Computed values

crystal & symmetry & case & functional & remark & result \\
\hline
α-cristobalite SiO2(101) with a single-silanol density of 4.9 nm⁻² & - & band of the O-H stretch of hydrogen-bonded OH bonded to Si (one mode per cell) at the reacting site after the step O-SiMe3* + WF6 → O-WF5* + SiMe3F (earlier: SiMe3(NMe2) binds at O-H and loses NMe2 as HNMe2), 1.6 nm² surface cell & rev-vdW-DF2 & such values missed their lab check in r2SCAN+rVV10; the product may have lower forms & wave number (harmonic) 3653 cm⁻¹ \\
H-passivated Si(001)-2×1 & - & band of the Si-H stretch of SiH bonded to three Si (one mode per cell) at the reacting site before the step H* + H* → H2(g) (at neighbouring atoms of two dimers in one row (Si-H and Sn-H)), 2.4 nm² surface cell & r2SCAN+rVV10 & - & wave number (harmonic) 2154 cm⁻¹; band position with Morse anharmonic correction 2073 cm⁻¹; harmonic wavenumber with deuterium substituted for hydrogen 1550 cm⁻¹ \\
bare Mo(110) surface & - & band of the bend of SiH bonded to three Mo (the higher in wavenumber of 2 such; one mode per cell) at the reacting site before the step SiH3* → SiH2* + H* (earlier: SiH4 dissociates at its bond to H), 1.1 nm² surface cell & rev-vdW-DF2 & such values missed their lab check in r2SCAN+rVV10 & wave number (harmonic) 618 cm⁻¹ \\
bare Ru(0001) surface & - & band of the antisymmetric deformation of CH3 bonded to three Ru (2 modes per cell) at the reacting site after the step NMe2* → NMe* + CH3* (earlier: NMe2 is adsorbed alone), 1.0 nm² surface cell & GGA-PBEsol & such values missed their lab check in r2SCAN+rVV10; the product may have lower forms & intensity-weighted ⟨ν̃_harm⟩ 1225 cm⁻¹ \\
β-Si3N4(0001) with 6.0 NH2/nm² and 6.0 NH/nm² & - & band of the symmetric N-H stretch of weakly hydrogen-bonded NH2 bonded to Hf and Si (2 modes per cell) at the reacting site after the step N-HfCl3* + N2H4 → N-HfCl2(NHNH2)* + HCl (earlier: HfCl4 binds at N-H and loses Cl as HCl), 1.5 nm² surface cell & GGA-PBEsol & such values missed their lab check in r2SCAN+rVV10; the product may have lower forms & intensity-weighted ⟨ν̃_harm⟩ 3304 cm⁻¹ \\
monoclinic HfO2 & P21/c & S on O's site next to Ti on Hf's site, charge +4, at a 3-fold site of O, C1 symmetry, local vibrational mode: the 2nd highest of 2, mainly a stretch of O-S & RPBE at r2SCAN's lattice & its lab check passed, but had no case like this; may lie within the host's longitudinal optical band & wave number within the harmonic approximation 831 cm⁻¹ \\